Mo2NiAl in Fm-3m, at 6 GPa | vdW-DF-cx | average DOS within approximately ±0.2 eV of the Fermi level: 0.991 states/eV per atom | avg. Fermi velocity v$_F$: 3.048 10⁵ m/s
Cd1 Mg1 Se1 Te1 in P4/mmm | GGA-PBE | average DOS within approximately ±0.2 eV of the Fermi level: 0.144 states/eV per atom | avg. Fermi velocity v$_F$: 4.910 10⁵ m/s
B1 Co1 Fe1 in Fmmm, shear strain of +4.5% between the [010] and [100] directions | GGA-PBE | average DOS within approximately ±0.2 eV of the Fermi level: 0.708 states/eV per atom | DOS spin polarization near E$_F$: -24.50 % | highest spin moment of any atom: 1.971 μB
Ge1 Si1 Ti2 in Pmmm, at a pressure of 5 GPa | GGA-PBE | average DOS within approximately ±0.2 eV of the Fermi level: 0.576 states/eV per atom
Sr2NbZrO6 in P4/mmm | GGA-PBEsol | average DOS within approximately ±0.2 eV of the Fermi level: 0.212 states/eV per atom
N2 Nb1 Zr1 in P4/mmm, biaxially strained by +1% in the (001) plane | r2SCAN+rVV10 | average DOS within approximately ±0.2 eV of the Fermi level: 0.441 states/eV per atom
Li3Ag3Sn2 in R3m, -0.5% uniaxial strain along [1-100] | GGA-PBE | average DOS within approximately ±0.2 eV of the Fermi level: 0.258 states/eV per atom | E(ε) − E(0): -0.116 meV atom⁻¹ | uniaxial tensile stress (negative in compression): 0.086 GPa
Ni1 Pt1 Si2 in Pmc2$_1$, uniaxial [010] strain of +3.6%, laterally clamped | r²SCAN | average DOS within approximately ±0.2 eV of the Fermi level: 0.278 states/eV per atom | uniaxial tensile stress (negative in compression): 8.784 GPa
Ni1 Pt2 Si4 Ti1 in Pm, -1% [010] uniaxial strain | GGA-PBE | average DOS within approximately ±0.2 eV of the Fermi level: 0.572 states/eV per atom | E(ε) − E(0): 0.466 meV atom⁻¹ | uniaxial tensile stress (negative in compression): -0.988 GPa
Mo2 N4 Nb1 Zr1 in Cmmm | LDA (VWN) | average DOS within approximately ±0.2 eV of the Fermi level: 0.587 states/eV per atom
Fe2CoPd in P4/mmm | AM05 | average DOS within approximately ±0.2 eV of the Fermi level: 0.753 states/eV per atom | avg. Fermi velocity v$_F$: 3.274 10⁵ m/s | DOS spin polarization near E$_F$: -60.20 % | highest spin moment of any atom: 2.838 μB
Al3 Ni5 in Cmmm, biaxially strained by -1% in the (001) plane | GGA-PBEsol (remark: doubtful: the k-mesh, or the interpolation on it, may be too coarse) | average DOS within approximately ±0.2 eV of the Fermi level: 0.479 states/eV per atom
Al2 Ni1 Rh1 in P4/mmm, +1.2% [001] uniaxial strain | GGA-PBE | average DOS within approximately ±0.2 eV of the Fermi level: 0.427 states/eV per atom | avg. Fermi velocity v$_F$: 4.642 10⁵ m/s | E(ε) − E(0): 0.603 meV atom⁻¹ | uniaxial tensile stress (negative in compression): 1.356 GPa
Hf1 Si4 Ti2 Zr1 in Pm | GGA-PBEsol | average DOS within approximately ±0.2 eV of the Fermi level: 0.288 states/eV per atom
C1 Hf1 N1 Zr1 in R3m, biaxially strained by -0.8% in the (0001) plane | GGA-PBE | average DOS within approximately ±0.2 eV of the Fermi level: 0.235 states/eV per atom | avg. Fermi velocity v$_F$: 8.699 10⁵ m/s
Bi1 In1 in F$\bar{4}$3m, biaxially strained by +3% in the (110) plane | DFT-LDA (remark: doubtful) | average DOS within approximately ±0.2 eV of the Fermi level: 0.121 states/eV per atom | E(ε) − E(0): 11.91 meV atom⁻¹
PtTl4 in Im-3m, at 4 GPa | GGA-PBE | average DOS within approximately ±0.2 eV of the Fermi level: 0.574 states/eV per atom
Au2 Th1 in P6/mmm, at a pressure of 3 GPa | r2SCAN+SOC | average DOS within approximately ±0.2 eV of the Fermi level: 0.526 states/eV per atom | avg. Fermi velocity v$_F$: 5.082 10⁵ m/s
LiAu3 in I4/mmm, +1.5% biaxial strain in the (001) plane | WC | average DOS within approximately ±0.2 eV of the Fermi level: 0.247 states/eV per atom | avg. Fermi velocity v$_F$: 10.74 10⁵ m/s | E(ε) − E(0): 2.614 meV atom⁻¹ | direction-averaged in-plane stress σ$_{ip}$ (positive for tension): 1.731 GPa
Co6 Mo1 Nb1 in P4/mmm | RPBE | average DOS within approximately ±0.2 eV of the Fermi level: 0.833 states/eV per atom | DOS spin polarization near E$_F$: -1.62 % | highest spin moment of any atom: 0.408 μB
Ba2 O6 Ru1 Sn1 in Fm$\bar{3}$m, at a pressure of 6 GPa | r²SCAN | average DOS within approximately ±0.2 eV of the Fermi level: 0.455 states/eV per atom | DOS spin polarization near E$_F$: -97.01 % | highest spin moment of any atom: 1.393 μB
Au1 Ga1 O2 in P4mm | DFT-LDA (remark: doubtful) | average DOS within approximately ±0.2 eV of the Fermi level: 0.340 states/eV per atom
Fe5 Pt2 Ru1 in Cmmm, shear strain of +1.5% between the [100] and [010] directions | GGA-PBE | average DOS within approximately ±0.2 eV of the Fermi level: 1.357 states/eV per atom | DOS spin polarization near E$_F$: -4.56 % | highest spin moment of any atom: 2.708 μB | E(ε) − E(0): 1.033 meV atom⁻¹ | shear stress component: 1.664 GPa
Ga5 Pb3 in C222 | DFT-LDA | average DOS within approximately ±0.2 eV of the Fermi level: 0.421 states/eV per atom
Br2 Cl1 Cs1 Sc1 in P4/mmm, biaxially strained by +0.75% in the (110) plane | GGA-PBEsol | average DOS within approximately ±0.2 eV of the Fermi level: 0.531 states/eV per atom | E(ε) − E(0): 0.535 meV atom⁻¹ | direction-averaged in-plane stress σ$_{ip}$ (positive for tension): 0.446 GPa
B2 Fe1 Pd1 in Pmc2$_1$, lattice fixed to that of FeCoB$_2$ | GGA-PBEsol (remark: doubtful) | average DOS within approximately ±0.2 eV of the Fermi level: 0.167 states/eV per atom
Si4 Ta2 Ti1 Zr1 in Pmm2, lattice fixed to that of ZrTiV$_2$Si$_4$ | GGA-PBE | average DOS within approximately ±0.2 eV of the Fermi level: 0.452 states/eV per atom
W in Im-3m | WC | average DOS within approximately ±0.2 eV of the Fermi level: 0.453 states/eV per atom | avg. Fermi velocity v$_F$: 8.197 10⁵ m/s | Hill shear modulus: 154.9 GPa | Hill-averaged Young's modulus: 400.6 GPa | C11: 539.7 GPa | C12: 213.8 GPa [experiment: shear modulus 161 GPa (approximate value), Young's modulus 390 GPa (fibre, tensile), C11 522.39 GPa (cubic, single crystal, 297 K), C12 205 GPa (single crystal, 293 K)]
C3 Nb2 Ti1 in Immm | PBE+rVV10L | average DOS within approximately ±0.2 eV of the Fermi level: 0.331 states/eV per atom
Mo1 Re1 S4 in P$\bar{6}$m2 | DFT-LDA | average DOS within approximately ±0.2 eV of the Fermi level: 0.574 states/eV per atom | highest spin moment of any atom: 0.001 μB
NiAl7 in P-6m2, +0.75% biaxial strain in the (0001) plane | GGA-PBE | average DOS within approximately ±0.2 eV of the Fermi level: 0.390 states/eV per atom
NbMo2CrN4 in P2/m | GGA-PBEsol | average DOS within approximately ±0.2 eV of the Fermi level: 0.537 states/eV per atom | DOS spin polarization near E$_F$: -4.74 %